DFT results

gas-phase dissociative electron attachment e⁻ + SeCl(NHMe) → SeCl⁻ + NHMe by B2GP-PLYP-D3(BJ)//ωB97X-D3(BJ) (remark: not checked against measurements) -> thermochemical onset at 0 K 0.11 eV